formula, symmetry, case, method, work function [eV], expt.
orthorhombic MoWGeSi3, Amm2, "(010) facet, 9.1 Å film", PBEsol, 4.38, -
orthorhombic TiZrSi2, Pmc2_1, "(010) facet, 15.4 Å film", LDA, 3.65, -
elemental tin, -, "(111) film, about 8 Å thick, with Ag for the outermost Sn", HSE06, 3.99, -
Rh, -, "(111) film, about 9 Å thick, with Co for the outermost Rh", revPBE, 4.55, -
tetragonal AlCoAg, I4mm, "(100) facet, 4.3 Å film", r2SCAN, 3.96, -
monoclinic ReMoS4, Pm, "sheet, 1 layer", WC, 4.61, -
MoNi3, Pmmn, "(100) surface, 6.3 Å film", r2SCAN, 5.02, -
SnAlY2Ge2, -, "(100) film, about 10 Å thick (on the ordered crystal's own axes)", r2SCAN, 3.07, -
Pt2Si, I4/mmm, "(101) surface, 13.1 Å film", rev-vdW-DF2, 5.23, Pt2Si (I4/mmm): work function = 5.6 eV (approximate mid-value of reported values)
orthorhombic Ta3CN2, Amm2, "(010) facet, 13.5 Å film", PBE, 4.68, -
AuHf2, -, "(110) film, about 9 Å thick, with Cd for the outermost Au", optB88-vdW, 4.01, -
orthorhombic MoWN2, Imm2, "(100) facet, 8.6 Å film", PBE, 4.41, -